Simulation summary

According to r2SCAN+rVV10, the band of the antisymmetric deformation of SiH3 bonded to Si (2 modes per cell) at the reacting site after the step SiH3CH3(g) → SiH3* + CH3* (at the two atoms of one dimer (bare Si and bare Si)) on otherwise hydrogen-saturated 2×1 silicon (001) surface (2.4 nm² per periodic cell) (remark: the product may have lower forms) has a harmonic vibrational frequency (intensity-weighted average) of 937 1/cm and a harmonic frequency ω of the deuterated analog (D for H) of 671 1/cm.

According to DFT-r2SCAN, a substitutional C impurity at the O site in B1 magnesium oxide (charge +4, C3v symmetry, local vibrational mode: the 2nd highest of 2, 2-fold degenerate) (remark: its lab check passed, but had no case like this) has a harmonic wavenumber of 860 1/cm and an ω_harm (¹²C → ¹³C at the defect's C) of 838 1/cm.

According to DFT-r2SCAN, a substitutional Mo impurity at the W site paired with an interstitial H atom in tungstenite (tungsten disulfide) [P6₃/mmc] (2H polytype, at the measured lattice, charge +1, Cs symmetry, local vibrational mode: the highest of 5) has a harmonic wavenumber of 1590 1/cm and a harmonic wavenumber with deuterium substituted for the hydrogen atom of the defect of 1127 1/cm.

At the r2SCAN+rVV10 level, the band of the O-H stretch of OH bonded to Si (one mode per cell) at the reacting site before the step O-H* + SiMe3(NMe2) → O-SiMe3* + HNMe2 on (101) surface of low cristobalite (SiO₂) carrying 2.4 Me3SiO and 2.4 OH groups per nm² (1.6 nm² per periodic cell) (remark: such values missed their lab check in r2SCAN+rVV10; one of several forms of this termination) shows a harmonic wavenumber of 3801 1/cm, an anharmonic wavenumber ν̃_anh (Morse approximation) of 3614 1/cm and a harmonic frequency ω of the deuterated analog (D for H) of 2768 1/cm.